MnSi$_{2}$ in I4/mmm, (001) surface plane, t$_{film}$ = 11.0 Å; DFT-r2SCAN (remark: doubtful); m$_{L}$ (most magnetic element) 0.010 μB
MnSeTe in P3m1; rVV10; m$_{L}$ (most magnetic element) 0.054 μB
Ta2NiS4 in P-3m1; r2SCAN+rVV10 (remark: doubtful); m$_{L}$ (most magnetic element) 0.055 μB
Ni$_{3}$Rh in Pm$\bar{3}$m; r2SCAN+rVV10 (remark: doubtful); m$_{L}$ (most magnetic element) 0.059 μB
Co$_{2}$Ni$_{12}$TiZr in I4/mmm; DFT-r2SCAN; m$_{L}$ (most magnetic element) 0.075 μB; mixing energy relative to TiCoNi$_{6}$ and ZrCoNi$_{6}$ in the P4/mmm structure 3.565 meV/atom; Hill-averaged Poisson ratio 0.316; longitudinal wave velocity of the polycrystalline aggregate 6.003 km/s; transverse acoustic velocity v$_{T}$ in polycrystalline form 3.112 km/s; Debye characteristic temperature from elastic data 460.4 K
AgCo$_{4}$Nb in F$\bar{4}$3m; DFT-r2SCAN (remark: doubtful); m$_{L}$ (most magnetic element) 0.084 μB